First-principles data

Calculations on Cs2NaBF6 (space group Amm2, orthorhombic) with DFT-r2SCAN yield a formation energy from the elements of -3.1 eV atom⁻¹.
Calculations on Ge3SiO8 (space group Cmmm) with DFT-r2SCAN yield a formation energy from the elements of -2.1 eV atom⁻¹.
Calculations on In3Sr5 (space group I4/mcm, tetragonal) with r2SCAN+rVV10 yield a formation energy from the elements of -0.4 eV atom⁻¹.
With r2SCAN+rVV10, we obtain for BeFe4S5 (space group P4/n) a formation energy from the elements of -0.6 eV atom⁻¹.
With DFT-r2SCAN, we obtain for half-Heusler RhTiSb (space group F-43m, cubic) a formation energy from the elements of -0.9 eV atom⁻¹.
Calculations on Zn2NBr (space group Pna21, orthorhombic) with DFT-HSE06 yield a formation energy from the elements of -0.5 eV atom⁻¹.
Calculations on CrNiLiF6 (space group R3, rhombohedral) with DFT-r2SCAN yield a formation energy from the elements of -2.8 eV atom⁻¹.
With DFT-PBE, we obtain for Sm2SiO4Te (space group P4/nbm) a formation energy from the elements of -2.7 eV atom⁻¹.
With DFT-r2SCAN, we obtain for Na2CaPaF9 (space group P4/mmm) a formation energy from the elements of -3.7 eV atom⁻¹.
Calculations on InZnCsF6 (space group Imma, orthorhombic) with DFT-PBE yield a formation energy from the elements of -2.5 eV atom⁻¹.
Calculations on Be2ZnN2 (space group P63mc, hexagonal) with DFT-HSE06 yield a formation energy from the elements of -0.7 eV atom⁻¹.
With r2SCAN+rVV10, we obtain for Ba2AsO (space group I4/m) a formation energy from the elements of -2.1 eV atom⁻¹.
Calculations on Mn4NaHTe4 (space group I-4, tetragonal) with DFT-r2SCAN yield a formation energy from the elements of -0.5 eV atom⁻¹.
Calculations on hexagonal antiperovskite caesium auride oxide with DFT-PBE yield a formation energy from the elements of -0.8 eV atom⁻¹.
Calculations on AuI2 (space group C2/c, monoclinic) with DFT-r2SCAN yield a formation energy from the elements of -0.1 eV atom⁻¹.
With DFT-PBE, we obtain for Hf3Ir2Pt13Sn2 (space group P4/mmm) a formation energy from the elements of -0.8 eV atom⁻¹.